MgCdSeTe (Cc, No. 9), (010) surface, 8.8 Å thick layer by PBEsol → VBM depth below vacuum 5.82 eV
In2GeS (I-42d, No. 122), (110) surface, 4.2 Å thick layer by HSE06 → VBM depth below vacuum 5.31 eV
Ag2ZrCl6 (R-3, No. 148), (0001) surface, 5.8 Å thick layer by TASK → VBM depth below vacuum 7.25 eV
SrH2S2 (P-3m1, No. 164), atomically thin sheet, 4 monolayers by HSEsol → VBM depth below vacuum 5.90 eV
MgMnF4 (C2/c), (110) surface, 9.2 Å film by HISS → VBM depth below vacuum 7.98 eV
HfZrTiS6 (Cm), sheet, 2 layers by r2SCAN+rVV10 → VBM depth below vacuum 6.50 eV
Sr2CaP4 (Fdd2), (010) surface, 8.6 Å film by TASK → VBM depth below vacuum 3.00 eV
In2AlN3 (I-4m2, No. 119), (100) surface, 10.1 Å thick layer by HSE06 → VBM depth below vacuum 5.81 eV
germanium monophosphide, atomically thin sheet by r2SCAN → VBM depth below vacuum 5.96 eV
CaBiO2Cl (P21/m, No. 11), (010) surface, 4.1 Å thick layer by PBEsol → VBM depth below vacuum 6.15 eV
ScInSe2 (R3m), (11-20) surface, 9.6 Å film by LDA → VBM depth below vacuum 4.94 eV
InAlSe2 (I4/mcm, No. 140), (100) surface, 4.1 Å thick layer by HSE06 (remark: doubtful) → VBM depth below vacuum 5.75 eV
Ba2HgAsSb (P21/m, No. 11), (100) surface, 15.3 Å thick layer by optB88-vdW → VBM depth below vacuum 3.15 eV
gallium orthotantalate (I41md, No. 109), (100) surface, 9.8 Å thick layer by HLE16 → VBM depth below vacuum 9.01 eV
Pb4S3Se (P21/m), (010) surface, 6.3 Å film by HISS+SOC → VBM depth below vacuum 5.10 eV
Na2ThF6 (P-31m, No. 162), (11-20) surface, 11.3 Å thick layer by HSE12+SOC → VBM depth below vacuum 9.83 eV